Calculated properties

wurtzite gallium nitride [P6_3mc], germanium–manganese defect pair (Ge(Ga)–Mn(Ga)), charge 0, spin 5/2, about C1 symmetry, nucleus: Ga with 4 N at 1.91 to 1.96 Å, 3.18 Å from the atom with the most spin, the lower in isotropic coupling's size of 2 such by HSE06 (remark: the isotropic part lacks core polarization) -> principal value of A(⁶⁹Ga) closest to zero 7.46 MHz, ⁶⁹Ga A-tensor eigenvalue of intermediate magnitude 8.17 MHz, principal value of A(⁶⁹Ga) with the greatest magnitude 9.72 MHz
zinc-blende gallium phosphide [F-43m], nitrogen–oxygen defect pair (N(P)–O(P)), charge 0, spin 1/2, about Cs symmetry, nucleus: Ga with 1 N at 2.02 Å and 3 P at 2.38 to 2.40 Å, 3.35 Å from the atom with the most spin by HSE06 (remark: the isotropic part lacks core polarization) -> principal value of A(⁶⁹Ga) closest to zero 89.7 MHz, ⁶⁹Ga A-tensor eigenvalue of intermediate magnitude 91.0 MHz, principal value of A(⁶⁹Ga) with the greatest magnitude 105 MHz
zinc-blende GaAs [F-43m], Os on Ga's site, charge 0, spin 1/2, about C3v symmetry, nucleus: Ga with 4 As at 2.45 Å, 7.96 Å from the atom with the most spin, mean of 3 alike by HSE06 (remark: sensitive to the k-mesh; rough, as it's sensitive to the k-mesh; the isotropic part lacks core polarization) -> principal value of A(⁶⁹Ga) closest to zero 27.6 MHz, ⁶⁹Ga A-tensor eigenvalue of intermediate magnitude 27.8 MHz, principal value of A(⁶⁹Ga) with the greatest magnitude 30.4 MHz
β-Ga2O3 [C2/m], F on O's site next to Ti on Ga's site, charge +1, spin 1/2, on the O site with 3 Ga at a mean 1.91 Å and the Ga site with 6 O at a mean 2.00 Å, about C1 symmetry, nucleus: Ga with 6 O at 1.93 to 2.09 Å, 3.03 Å from the atom with the most spin by HSE06 (remark: the isotropic part lacks core polarization) -> principal value of A(⁶⁹Ga) closest to zero 129 MHz, ⁶⁹Ga A-tensor eigenvalue of intermediate magnitude 130 MHz, principal value of A(⁶⁹Ga) with the greatest magnitude 134 MHz
InGaZnO4 (IGZO) [P2/m], hafnium–lithium defect pair (Hf(In)–Li(Zn)), Ga and Zn ordered in rows, charge +1, spin 1/2, on the In site with 6 O at a mean 2.19 Å, about C1 symmetry, nucleus: Ga with 5 O at 1.86 to 2.11 Å, 1.97 Å from the atom with the most spin, the higher in isotropic coupling's size of 2 such by HSE06 (remark: the isotropic part lacks core polarization) -> principal value of A(⁶⁹Ga) closest to zero -64.2 MHz, ⁶⁹Ga A-tensor eigenvalue of intermediate magnitude -66.0 MHz, principal value of A(⁶⁹Ga) with the greatest magnitude -68.2 MHz
MgO (magnesium oxide) [Fm-3m], gallium–hydrogen defect pair (Ga(Mg)–H(i)), charge +1, spin 1/2, about C4v symmetry, nucleus: Ga with 1 H at 1.70 Å and 5 O at 1.85 to 2.12 Å, part of the defect, 1.7 Å from the atom with the most spin by HSE06 (remark: this charge is never the stable one; the isotropic part lacks core polarization) -> principal value of A(⁶⁹Ga) closest to zero 4086 MHz, ⁶⁹Ga A-tensor eigenvalue of intermediate magnitude 4086 MHz, principal value of A(⁶⁹Ga) with the greatest magnitude 4292 MHz
bixbyite indium oxide, gallium–nitrogen defect pair (Ga(In)–N(O)), charge 0, spin 1/2, on the In site with 6 O at a mean 2.19 Å, about C1 symmetry, nucleus: Ga with 4 O at 1.97 to 2.25 Å and 1 N at 2.00 Å, part of the defect, 2.0 Å from the atom with the most spin by HSE06 (remark: the isotropic part lacks core polarization) -> principal value of A(⁶⁹Ga) closest to zero -118 MHz, ⁶⁹Ga A-tensor eigenvalue of intermediate magnitude -119 MHz, principal value of A(⁶⁹Ga) with the greatest magnitude -123 MHz